Simulation summary

amorphous Ga-Zn oxide (Ga:Zn = 2:1), O atom (bonded to 1 Ga and 2 Zn; 2.62 Å from the defect) at an O vacancy with one H 2.2 Å away (charge -1; as H on metal; the missing O was bonded to 2 Ga and 1 Zn; the metals nearest to the vacant site are Ga at 1.2 Å, Zn at 1.9 Å, Ga at 2.4 Å, Ga at 2.7 Å and Zn at 3.1 Å) by LAK on r2SCAN geometries (remark: such values missed their lab check; a learned potential made the glass; metals trap two of the electrons) -> C_Q (e²qQ/h) of ¹⁷O 5.77 MHz
Ru(0001), with a quarter layer of O in hcp hollows (2×2), band of the wag of CH2 bonded to C and Ru (mixed with the bend of CH bonded to two C and Pt; one mode per cell) at the reacting site after the step Pt(MeCp)Me3 → C9H15Pt* + H* (Pt(MeCp)Me3 dissociates at a C-H bond of the ring's methyl), 1.0 nm² cell by r2SCAN+rVV10 (remark: such values missed their lab check in r2SCAN+rVV10; the product may have lower forms) -> harmonic frequency 1082 1/cm
interstitial H in non-crystalline In-Si oxide of metal ratio In:Si = 5:1, number of atoms: 155, sample index: 1, Fermi level: CBM, reference: ½H2 by DFT-r2SCAN (remark: a learned potential made the glass; not checked against measurements; the trap may ionise in a larger cell; includes a lasting rearrangement of the glass) -> formation energy of a hydroxyl with two nearby trapped electrons at the most stable site in charge state -1 0.30 eV
ZrF4 in its bulk form (space group C2/c), etch reaction ZrF4(s) + PEt3(g) → ZrF4(PEt3)(g) by RPBE//r2SCAN+rVV10 (remark: only r2SCAN+rVV10 has a lab check's verdict) -> overall reaction energy per removed atom -0.13 eV
Ti(CH3CH(CH3)O)4(ads) → Ti(CH3CH(CH3)O)3(ads) + CH3CH(CH3)O(ads) on C54-TiSi2(111) (Si termination) precovered with 7.7 Cl atoms per nm², slab cell with a surface area of 1.82 nm² by r2SCAN+rVV10//rev-vdW-DF2 (remark: the same calculation in rev-vdW-DF2 missed its lab check on clean surfaces' barriers; the surface itself rearranges; the layer rearranges into a higher form than its reference, and a lower one may exist; may include a further rebuilding of the surface; it binds differently on the clean surface) -> ΔE_a,app (covered − clean), with gas-phase reference states 0.69 eV
hydroxylated α-Al2O3(0001) termination with 15.3 μ-OH/nm², C atom (in a molecule with no bond to the surface; bonded to N and 2 C; C-N 1.36 Å, C-C 1.40 to 1.41 Å) of intact adsorbed benzotriazole, adsorbate coverage of 0.73 per nm² by HSE06 ΔSCF on r2SCAN+rVV10 geometries (remark: not checked against measurements) -> core-level C 1s binding-energy shift (relative to C bonded to N and 2 C in gaseous benzotriazole, 1.36, 1.39 and 1.41 Å from its heavy neighbours) -1.34 eV
pristine (111) facet of Ir, ordered monolayer of the alkyne C8H6 (R-C≡CH → RCC* + ½ H2, R = phenyl), 4.49 × 10¹⁴ molecules/cm², 2 per cell by optB88-vdW on rev-vdW-DF2 geometries (remark: not checked against measurements; a thicker slab probably binds a little more strongly) -> ΔE_rxn per molecule (vs uncoated surface + gas, negative if favourable) -1.92 eV
bare RuO2(110), ordered monolayer of the amine C8H19N (R-NH2 → RNH2*, R = octyl), 2.55 molecules per nm², 1 per cell by BEEF-vdW on rev-vdW-DF2 geometries (remark: not checked against measurements; r2SCAN+rVV10's magnetism here may be an artefact) -> work function of the unfunctionalized surface 5.78 eV
hexagonal La2O3 (space group P-3m1), Ge on La's site next to interstitial O, charge 0, spin 1/2, about C1 symmetry, nucleus: La with 7 O at 2.37 to 2.67 Å, 2.63 Å from the atom with the most spin by DFT-HSE06 (remark: this charge is never the stable one; the isotropic part lacks core polarization) -> lanthanum-139 principal hyperfine constant closest to zero -8.32 MHz, ¹³⁹La A-tensor principal component (intermediate in magnitude) -10.8 MHz, eigenvalue of the ¹³⁹La hyperfine interaction tensor with the largest absolute value -12.5 MHz
Si(100)-2×1 surface with one OH and one H per dimer and all OH groups aligned on one side of the row, reaction O-H* + O-AlMe(OiPr)* → (O)2Al(OiPr)* + CH4 (later ligand exchange; following O-H* + AlMe2(OiPr) → O-AlMe(OiPr)* + CH4; the grafted Al is bonded to one O and one OH of the surface), A_cell = 1.18 nm² by transition-state theory on HSE06-D3(BJ)//r2SCAN+rVV10 with a CCSD(T) cluster correction (remark: r2SCAN+rVV10 missed its lab check on barriers) -> common logarithm of the barrier-crossing rate coefficient in s⁻¹ at 100 °C 0.6, common logarithm of the barrier-crossing rate coefficient in s⁻¹ at 200 °C 3.2, common logarithm of the barrier-crossing rate coefficient in s⁻¹ at 300 °C 4.8, common logarithm of the barrier-crossing rate coefficient in s⁻¹ at 400 °C 6.0
reaction Hf(NH2)(Cp)* → HfCp(NH)* + H* on Hf/N-terminated HfN(100) by optB88-vdW//rev-vdW-DF2 (remark: this method puts whole depositions too far uphill) -> reaction energy at infinite separation of the adsorbed species -0.35 eV
h-BN, N vacancy, net spin moment: 0 μB for charge +1, 1 μB for charge 0 by r2SCAN + one-dimensional multiphonon theory with HSE06 coupling (remark: other routes probably dominate; such values missed their lab check badly, and real capture can be far faster) -> σ_p(T = 300 K) for direct multiphonon capture of a hole at a defect of charge 0 7.8e-22 cm²
adatom of boron on the Ti5Si3(0001) surface terminated by a mixed silicon–titanium layer, B at its most stable site, 2.1 atoms/nm² by rev-vdW-DF2 -> maximum host-atom displacement 0.51 angstrom, deformation energy E_def of the host lattice 0.48 eV
cubic CaF2, F vacancy, net spin moment: 1 μB for charge 0, 0 μB for charge -1 by DD-r2SCAN + one-dimensional multiphonon theory with HSE06 coupling (remark: near or past the s-wave limit, so it only shows fast capture; such values missed their lab check badly, and real capture can be far faster) -> electron capture cross section by direct multiphonon emission at 300 K for the defect in charge state 0 5.3e-14 cm²
amorphous indium-gallium oxide (1:5 In:Ga), O atom (neighbours Ga at 1.87 Å (which has 5 O), Ga at 1.97 Å (4 O), In at 2.03 Å (6 O); 3.56 Å from the defect) at an O vacancy (charge 0; the missing O was bonded to 4 Ga; nearest metals Ga at 1.9 Å, Ga at 1.9 Å, Ga at 2.4 Å, Ga at 2.8 Å and Ga at 3.1 Å), broadening width 1 eV, energies corrected to reproduce the experimental peak in ZnO by LAK with a full core hole on r2SCAN geometries (remark: such values missed their lab check; a learned potential made the glass; includes a lasting rearrangement of the glass) -> O K-edge absorption threshold (taken at a cross-section of 0.25 Mb) 531.60 eV, O K-edge XAS centroid (528–548 eV) 538.87 eV, energy of the 1st of 3 peaks in the oxygen K-edge X-ray absorption spectrum 533.4 eV, energy of the 2nd of 3 maxima in the oxygen K-edge X-ray absorption spectrum 535.2 eV, E_peak (O K-edge absorption, peak 3 of 3) 541.2 eV
solid In2(dmae)2(Me)4, molecular crystal, space group Pna21 by rev-vdW-DF2 (remark: this method missed its lab check on differences between like compounds; melting and decomposition are ignored; this method overstates metal-organics' vapor pressures, on average over tenfold; this functional's sublimation energies depend on the pseudopotentials) -> log10 of the vapor pressure in Pa at 25 °C -2.3, log10 of the vapor pressure in Pa at 50 °C -0.7, log10 of the vapor pressure in Pa at 100 °C 1.8, log10 of the vapor pressure in Pa at 150 °C 3.7, subl. temp. (VP = 1 mmHg) 382 K
pristine Mo(110) slab, band of the N-N stretch of NH2 bonded to Mo and N (mixed with the skeletal bend at Mo bonded to 10 Mo and N; one mode per cell) at the reacting site after the step N2H4 → NHNH2* + H* (N2H4 dissociates at a bond to H), 1.1 nm² per periodic cell by rev-vdW-DF2 (remark: not checked against measurements; the product may have lower forms) -> IR band intensity per simulation cell (electric field along the surface normal) 2.1 km/mol
a-InGaZnO4 (6.9 OH/nm²), band of the C-C stretch of CH3 bonded to C (mixed with the rock of CH3 bonded to C; the higher in wavenumber of 2 such; one mode per cell) at the reacting site before the step O-AlMe(OiPr)* + H2O → O-Al(OH)(OiPr)* + CH4 (earlier: AlMe2(OiPr) monomer binds at O-H and loses Me as CH4), 1.2 nm² per periodic cell by rev-vdW-DF2 (remark: not checked against measurements; one small patch, and a learned potential made the glass) -> IR band intensity per simulation cell (electric field along the surface normal) 1.1 km/mol
MgO (space group Fm-3m), Al on Mg's site next to B on Mg's site, charge +1, spin 1/2, about Cs symmetry, nucleus: Al with 6 O at 1.91 to 2.07 Å, part of the defect, 3.5 Å from the atom with the most spin by DFT-HSE06 -> Voronoi spin population of the atom -0.001 electrons
post-reaction complex for the gas-phase silyl transfer HfI4 + Si2Cl6 → Hf(SiCl3)I3 + SiCl3I, multiplicity: singlet by ωB97X-D3(BJ) -> Hf-I bond length (bond that breaks during the reaction) 3.04 angstrom, MBO of the Hf–I bond that breaks in the reaction 0.40, scissile Si–Si bond distance 4.73 angstrom, MBO(Si–Si), bond broken by the reaction 0.00, Hf-Si internuclear distance for the bond formed in going from reactants to products 2.67 angstrom, Mayer bond order (MBO) of the Hf–Si bond created during the reaction 0.73
monolayer of GeSe isostructural with SnS, in a form that is relaxed from a start with the two planes slid opposite ways, and the metals close together between the chalcogens, on the polar form's lattice by DFT-r2SCAN (remark: not checked against measurements; the gap closes away from the polar form, so it's sensitive to the k-mesh) -> total energy minus that of the polar form -36.27 meV per 4-atom cell
a single Ta adatom on Pt(100) by r2SCAN+rVV10 (remark: this method missed its lab check on metal adatoms; the adatom is metastable, as it's lower once it enters or rearranges the surface) -> E_ads (vs. isolated atom, negative = bound) -9.808 eV
amorphous phase of In-Ga-Zn-O with 2:1:2 cation stoichiometry, O atom (bonded to 2 In, 1 Ga and 1 Zn; 3.95 Å from the defect) at an O vacancy (charge +2; the missing O was bonded to 1 In, 1 Ga and 1 Zn; nearest metals Zn at 2.7 Å, Zn at 2.7 Å, Ga at 2.8 Å, In at 3.1 Å and Ga at 3.6 Å) by DFT-r2SCAN (remark: not checked against measurements; a learned potential made the glass; includes a lasting rearrangement of the glass; without the cell's charged background, about 0.2 eV higher per unit of positive charge; with the core hole its sign may differ) -> initial-state O 1s binding energy relative to the average for oxygen in the defect-free film 0.59 eV, initial-state O 1s core-level binding energy shift relative to the same atom in the defect-free structure 0.17 eV
ZrS2 (space group P-3m1), 1T polytype, in shear on (0001) along [-1100], other stresses relaxed by optB88-vdW (remark: the indices depend on the axes' setting, which may be turned 180° about c from the usual one) -> true stress in shear at 17.5% strain 0.76 GPa
Si3N4/GaN (polar faces), N atom (bonded to 2 Si at 1.73 to 1.74 Å and 1 Ga at 1.88 Å; 0.0 Å from the defect's centre; 1.1 Å into the amorphous Si3N4 from the interface at the Ga face (0001) of GaN) at an N dangling bond (backed by two Si and one Ga) (charge -1; 1.1 Å into the amorphous Si3N4 from the interface at the Ga face (0001) of GaN) in a stack by r2SCAN ΔSCF on HSE06 geometries (remark: atoms' shifts narrowly missed their lab check; one small model of the interface; includes this model's interface dipole) -> N 1s core-level shift relative to the mean binding energy inside defect-free GaN -1.45 eV
bilayer of a-SiO2 on top of a-InGaZnO4, Si atom (bonded to 4 O at 1.57 to 1.77 Å; 2.8 Å from the defect's centre; 4.6 Å into the amorphous SiO2 from the interface) at an O vacancy (charge +2; 3.2 Å into the amorphous SiO2 from the interface) in a stack by r2SCAN ΔSCF on HSE06 geometries (remark: atoms' shifts narrowly missed their lab check; one small model of the interface; includes a wider rearrangement of the stack; atoms move off their sites; the frozen core made Si's shifts 12% too large in test molecules; not converged with the cell's size) -> Si 2p chemical shift relative to the same atom in the absence of the defect 2.14 eV
β-Si3N4(0001) terminated with 6.0 NH2 and 6.0 NH groups per nm², reaction N-SiHCl2* + H → N-SiCl2* + H2 (hydrogen abstraction by a radical; following N-H* + SiHCl3 → N-SiHCl2* + HCl; the grafted Si is bonded to one NH of the surface), A_cell = 1.50 nm² by HSE06-D3(BJ)//r2SCAN+rVV10 with a CCSD(T) cluster correction (remark: not checked against measurements; no saddle was found) -> overall activation energy (maximum energy increase from any state to any later state, including desorption) 0.05 eV
GaN (hexagonal, P63mc) with 6.25% Sn occupancy on the N site (2.7×10²¹ cm⁻³), non-SOC calculation, ordered array of neutral impurities, host at its undoped r2SCAN lattice constants by LAK on r2SCAN geometries (remark: not checked against measurements) -> theoretical mean energy of the third-lowest minority-spin impurity band in the gap (above the valence band edge) 2.68 eV, theoretical bottom of the third-lowest minority-spin impurity band in the gap (above the valence band edge) 1.82 eV, theoretical top of the third-lowest minority-spin impurity band in the gap (above the valence band edge) 3.36 eV, filling of the third-lowest minority-spin impurity band in the gap 39 %, share on Sn of the third-lowest minority-spin impurity band in the gap 37 %, share on Sn's neighbors of the third-lowest minority-spin impurity band in the gap 28 %
germanium (space group Fd-3m) substitutionally doped with lead to 3.4×10²⁰ atoms/cm³ (0.781 atomic percent), neutral dopants on a regular lattice, r2SCAN cell of the dopant-free crystal, SOC off, L valley used for the CBM by LAK on r2SCAN geometries (remark: the same calculation in HSE06 missed its lab check) -> theoretical change in E_g with doping (host-like valence edge to host-like conduction edge) -0.027 eV
monoclinic HfO2 (space group No. 14), W on the Hf site next to Sc on the Hf site, charge 0, spin 1/2, about C1 symmetry, nucleus: Sc with 7 O at 2.05 to 2.31 Å, part of the defect, 3.26 Å from the atom with the most spin by DD-PBE0 on HSE06 geometries (remark: transition-metal guests' couplings missed their lab check) -> Fermi contact hyperfine coupling of ⁴⁵Sc 9.32 MHz, anisotropic hyperfine constant b of ⁴⁵Sc (A∥ = a + 2b) 1.01 MHz
amorphous In-Ga-Zn oxide (In:Ga:Zn = 4:2:3), Zn atom (neighbours O at 1.88, 2.12 and 2.12 Å; H at 1.57 Å; nearest metal In at 2.83 Å; 1.57 Å from the defect) at an O vacancy holding one H (charge 0; as H on metal; the missing O was bonded to 3 In and 1 Zn; nearest metals In at 1.9 Å, In at 2.4 Å, Zn at 2.5 Å, In at 2.6 Å and Zn at 3.6 Å) by LAK on r2SCAN geometries (remark: not checked against measurements; a learned potential made the glass; it may ionize in a larger cell; the isotropic part lacks core polarization; this form is never the stable one in HSE06) -> isotropic ⁶⁷Zn hyperfine coupling constant 52.1 MHz, smallest-magnitude principal value of the ⁶⁷Zn hyperfine tensor 48.9 MHz, principal ⁶⁷Zn hyperfine coupling constant of intermediate magnitude 50.4 MHz, principal ⁶⁷Zn HFCC (largest in magnitude) 56.8 MHz
pristine (110) facet of Ta, ordered monolayer of the sulfonic acid C12H26O3S (R-SO3H → RSO3* + ½ H2, R = dodecyl), 5.21 × 10¹⁴ molecules/cm², 2 per cell by optB88-vdW on rev-vdW-DF2 geometries (remark: not checked against measurements; noisy by about 0.05 eV) -> work function of the unfunctionalized surface 4.99 eV